DFT results

Compound	Symmetry	Method	Result	experiment
MoO3	Cmcm	r²SCAN+rVV10	longest O bond length in the first coordination shell 1.936 Å	-
SiC	P-4m2	r²SCAN	lattice parameter a 2.926 Å; c 9.887 Å; calculated density 3.146 g/cc; average nearest-neighbor distance 1.800 Å; smallest first-neighbour distance of carbon 1.708 Å; longest C bond length in the first coordination shell 1.863 Å	SiC (2H wurtzite, P63mc): density 3.2 g/cm³ (single crystal, X-ray density, X-ray diffraction)